First-principles data

Compound & Symmetry & Case & Theory & Remark & Result \\
\hline
PbSb2O6-type CaSb2O6 & - & (10-10)-oriented surface, outermost layer half a layer of CaO2, subsurface Sb, from the bulk band edges & DFT-HSE06 & - & ionization energy 8.4 eV \\
Ba4B2ON4 & Cmce, No. 64 & Eu_Ba, site (0, 0.19, 0.31), multiplicity 8, Wyckoff letter f & r2SCAN with HSE06 band edges & further charges may be stable & emission width at 300 K (electron capture at charge +1) 0.53 eV \\
Yb2Cr2C3 & C2/m & (100) surface, ending in C over Cr & DFT-r2SCAN & - & moment within spheres of topmost atoms (Cr) 1.83 μB \\
Zn2CuY2 & C2/m, No. 12 & (001)-oriented surface, outermost layer Zn, subsurface Cu & DFT-r2SCAN & - & work function 4.2 eV \\
cubic Laves phase Cr2Hf & - & (100)-oriented surface, outermost layer Hf, subsurface 2 Cr & DFT-r2SCAN & - & work function 3.7 eV \\
sinoite (Si2N2O) & - & V_Si-V_N associate & DFT-HSE06 & v_N–v_Si can rearrange into a lower defect & net spin moment (charge +1) 2 μB; net spin moment (charge 0) 1 μB \\
AlSiP3 & Pnma, No. 62 & - & r2SCAN with HSE06 band edges & only lower bounds & p type limit above valence band -0.15 eV; n type limit below conduction band -0.34 eV \\
Hf3NbC2N2 & R-3m & (01-18) surface, ending in Hf3NbC2N2 over Hf3NbC2N2 & DFT-r2SCAN & - & work function 2.7 eV \\